Calculated properties

Crystal; Symmetry; Functional; Remark; Formation energy [eV per atom]; measured
Mn3O7Pb; P2_1/m; PBE+U; -; -1.72; -
MgCd2ZnS4; Cm; TPSS; doubtful: it includes the strain energy of another functional's geometry; -0.86; -
CPb2Si; R3m; r2SCAN; doubtful: it includes the strain energy of another functional's geometry; 0.80; -
LaGeSn; I-4m2; PBE; -; -0.60; -
AgAl2Co; P4/mmm; PBE; not the ground state; -0.18; -
YNbO4; P-4m2; LDA; -; -3.34; -
O6PbSrTi2; Pmm2; r2SCAN; doubtful: it includes the strain energy of another functional's geometry; -3.04; -
Ag6CTe; P-6m2; PBEsol; doubtful: it includes the strain energy of another functional's geometry; 0.73; -
Y2PTe2Se; P-3m1; PBEsol; -; -0.86; -
Ta3Se8; R-3; PBE; -; -0.39; -
NiAs-type titanium(II) telluride; -; SevenNet-0 (machine-learned potential); -; -0.67; -
anatase hafnium(IV) oxide; I4_1/amd; PBE; -; -3.55; HfO2 (phase not stated): formation enthalpy -271.1 kcal/mol (298 K)